DFT results

DFT (r2SCAN) gives MnI₂·2H₂O (C2/m) a V/N of 18 Å³ per atom.
DFT (r2SCAN) gives TiSc₂O₅ (Cmc2₁) a mass per unit volume of 3.63 g/cc, a signed distance to the hull of all other phases (positive above) of -6 meV atom⁻¹ and a cohesive energy of 7.02 eV/atom.
DFT (r2SCAN) gives Sn₂Hf₅ (Cmcm) a median-to-maximum ratio of the plasma frequencies along the three principal axes of 0.94, a solar absorptivity of a planar surface of 46 %, a T_vis (daylight, 10 nm thick film) of 25 %, a LSPR quality factor −ε′/ε″ (λ = 633 nm) of 0.00, a power reflection coefficient at 633 nm of 52 % and a ΔR between polarizations at 633 nm of 13 points.
linear response in r2SCAN gives La3ZnO (Cmcm) (spin-orbit: if heavy) a λ_ep of 0.72.
TASK gives Ag₂Se₃ (Fdd2) a calculated difference between the minimum direct gap and the fundamental gap with the TASK functional of 0.27 eV.
DFT (r2SCAN) gives SnRu (100) (P2₁3) a specific surface energy of 1.4 J m-2.
r2SCAN+U, with independent particles predicts that Na2CuFeO4 (P2/m) (gap: own, wavelength: 365, period: 100, width: 30, height: 150) has a film refractive index at 365 nm of 1.76 and an extinction coefficient κ of the film at a wavelength of 365 nm of 0.88.
DFT (r2SCAN) gives Pt₂CaGe₂ (P4/nmm) a maximum phonon frequency ω_max at the Gamma point (no NAC) of 233 cm⁻¹, a frequency of the lowest-lying optical mode of 43 cm⁻¹ and a frequency ω for in-phase motion of calcium and its periodic copies of 147.4 cm⁻¹.